crystal, space group, functional, density [g/cm³], cohesive energy [eV/atom], experiment
GeTe, P63mc, r2SCAN+rVV10, 5.93, 3.30, "GeTe (R3m): density = 6.2 g/cm³, cohesive energy = 589 kJ/mol (heats of formation)"